Calculations on a single Pt adatom at an A step (with a square microfacet) of Ag(111) with r2SCAN+rVV10 (remark: the adatom is metastable, as it's lower once it enters or rearranges the surface) yield an adatom energy at the step bottom relative to the terrace of -1.062 eV.
With r2SCAN+rVV10, we obtain for a single Ta adatom at a close-packed step of Rh(100) (remark: the program warned about an electronic state; the slab's magnetism may be an artefact) an adatom energy at the step bottom relative to the terrace of -0.460 eV.